{"compound": "Sr2Pd4As3", "space_group": "No. 119", "method": "DFT-r2SCAN", "remark": "doubtful", "density of states within about 0.2 eV of the Fermi energy [states/eV per atom]": 0.457}